DFT results

HSE predicts that substitutional F in diamond cubic Si [#227] (neutral, 1 unpaired electron, F relaxed off the site, like an interstitial beside a vacancy) (remark: rough, as its spin state depends on the k-points; rough, as an atom is too loosely held to be harmonic) has a longitudinal spring constant between fluorine and its nearest silicon atom among the neighbors of its relaxed and initial positions of 21.9 eV/Å², a F–Si stretching force constant for the 2nd to 3rd nearest Si atoms among the neighbors of F and of its initial site of 0.2 eV/Å², a F–Si stretching force constant for the 4th nearest Si among the neighbors of F and of its initial site of 0.7 eV/Å² and a k_stretch(F–Si) for the 5th–6th closest Si to F among those adjacent to it or to its initial site of 1.1 eV/Å².